Crystal, Case, Method, Remark, Result
O-vacancy defect near the interface between HfO2 and Ge(001), "0.4 Å into the amorphous HfO2 from interface 1, the upper (001) face of Ge against HfO2, at a site bonded to 2 Ge + 1 Hf", r²SCAN, one site in one model; one charge is only metastable; a nearby site is lower; a lower state of another sort isn't counted; includes a wider rearrangement of the stack; the carrier is trapped on other atoms nearby; a lower structure may be missing; a broken-symmetry spin state; the same calculation in HSE06 missed its lab check, +2/+1 trap level above the germanium valence band edge -0.28 eV
regular Ge-Ge bond plus N near the GeO2-on-Ge(001) interface, 1.1 Å into the Ge from interface 1, HSE, one site in one model; a metastable level; the defect moves or rebonds away from this site; includes a wider rearrangement of the stack; this method missed its lab check, +1/0 trap level above the germanium valence band edge 0.42 eV
Ge vacancy near the Al2O3/Ge(001) interface, "3.3 Å into the Ge from interface 1, the upper (001) face of Ge against Al2O3, at a site bonded to 4 Ge", HSE, one site in one model; one charge is only metastable; includes a wider rearrangement of the stack; its rebonding leaves an atom further out short of a bond; not converged with the cell's size; this method missed its lab check, "+1/0 trap level above the germanium valence band edge -0.34 eV; (+1/0) charge transition level below the CBM of Ge 1.00 eV; (+1/0) charge transition level above the a-Al2O3 VBM 1.94 eV; trap depth below the conduction band of amorphous Al2O3, +1/0 transition 3.49 eV"
near-interface H interstitial in SiO2/Ge(001), "2.4 Å into the amorphous SiO2 from interface 2, bonded to 1 O at charge +1, bonded to 1 H at charge -1", TASK, one site in one model; one charge is only metastable; the defect moves or rebonds away from this site; its depth differs with its charge; the same calculation in HSE06 missed its lab check, +1/0 trap level above the germanium valence band edge -0.33 eV; +1/-1 trap level above the germanium valence band edge -0.28 eV